Calculated properties

Within PBEsol+DMFT, ScRhGe (space group #62) is found to have a max. long-lived d moment (PM state) of 0.007 μ_B, a largest instantaneous d-shell magnetic moment of 1.192 μ_B and a quasi-particle mass in units of the bare band mass of 1.034.

NiAg2CuO4 (space group #10) was studied in PBEsol+DMFT, where its max. long-lived d moment (PM state) equals 1.798 μ_B and its largest instantaneous d-shell magnetic moment equals 1.852 μ_B.

A B_C center in LiCoC4O4 (space group #215) (B doping level: 6.25%) was studied in PBEsol+DMFT, where its max. long-lived d moment (PM state) equals 0.370 μ_B and its largest instantaneous d-shell magnetic moment equals 1.319 μ_B.

The (10-10) surface of Ti2ZnAl3 (space group P63/mmc) (4.4 Å film) was studied in PBEsol+DMFT, where its max. long-lived d moment (PM state) equals 0.402 μ_B, its largest instantaneous d-shell magnetic moment equals 1.720 μ_B and its quasi-particle mass in units of the bare band mass equals 1.329.

Within PBEsol+DMFT, VSn2 (space group #181) is found to have a max. long-lived d moment (PM state) of 0.799 μ_B, a largest instantaneous d-shell magnetic moment of 2.180 μ_B and a quasi-particle mass in units of the bare band mass of 1.730.

Ti substituting for V in V4AlSe8 (space group F-43m) (1 in 8) was studied in PBEsol+DMFT, where its max. long-lived d moment (PM state) equals 1.824 μ_B and its largest instantaneous d-shell magnetic moment equals 2.389 μ_B.

Within PBEsol+DMFT, an Au_Ru center in Ba2RuIrGa6 (space group #225) (substitution level 1/4) is found to have a max. long-lived d moment (PM state) of 0.074 μ_B and a largest instantaneous d-shell magnetic moment of 1.430 μ_B.

W3FeS4 (space group #2) was studied in PBEsol+DMFT, where its max. long-lived d moment (PM state) equals 2.952 μ_B and its largest instantaneous d-shell magnetic moment equals 3.051 μ_B.